DFT results

Q: What does rVV10+SOC give for AlCu (space group P4/mmm, No. 123)?
A: The density of states within about 0.2 eV of the Fermi level is 0.283 states/eV per atom and the mean Fermi velocity is 10.07 10⁵ m/s.

Q: What does HSE12 give for ScSbO4 (space group P21/c)?
A: The computed smallest direct gap is 4.529 eV.

Task: estimate the DFT-r2SCAN result for InBN2 (space group P-4m2, No. 115) ((110)-plane biaxial strain: +0.75%).
Answer: strain normal to the (110) plane -0.759 %

Q: What does MACE-MPA-0 (machine-learned potential) give for epsilon1-Cu3Ge (uniaxially strained by -0.5% along [001])?
A: The energy relative to the unstrained cell is 0.108 meV/atom and the uniaxial stress, positive in tension is -0.552 GPa.

Q: What does DFT-PBEsol give for Y6Sb3AsSe2 (space group C2, No. 5)?
A: The density of states within about 0.4 eV of the Fermi level is 0.309 states/eV per atom, the shear modulus (Hill average) is 45.09 GPa, the Young's modulus (Hill average) is 112.3 GPa, the highest zone-centre vibration of the computed cell is 210.9 cm⁻¹, the energy of mixing from Y3Sb2Se and Y3As2Se in the Immm structure is 9.221 meV/atom and the Poisson's ratio (Hill average) is 0.245.

Task: estimate the PET-MAD-S 1.6 (machine-learned potential) result for Al2InBSb4 (space group Amm2, No. 38) (remark: without LO-TO splitting).
Answer: top optical phonon 467 cm-1

Task: estimate the BEEF-vdW result for AlZr2 (space group I4/mmm, No. 139).
Answer: volume 20.8 Å³/atom

Task: estimate the DFT (LDA) result for Hg3Cd3Se5Te (space group P3m1, No. 156).
Answer: volume 28.8 Å³/atom

Q: What does MGGAC give for H2GaBr5 (space group P1, No. 1) (remark: doubtful)?
A: The hole mass (harmonic mean over directions) is 1.792 m_e.

Q: What does DFT-HSE06 give for Zn3MgNa2K2P4 (space group Fmm2, No. 42) (uniaxially strained by +3% along [100])?
A: The longest distance from P to its first shell of neighbours is 2.600 Å and the mean transverse strain is -1.023 %.

Q: What does DFT-PBEsol give for Zn6ScMg2 (space group P6/mmm, No. 191) (remark: without LO-TO splitting)?
A: The top optical phonon is 217 cm-1.

Task: estimate the DFT-PBEsol result for WMoNi2Ge4Si4 (space group C222, No. 21) (remark: without LO-TO splitting).
Answer: top optical phonon 353 cm-1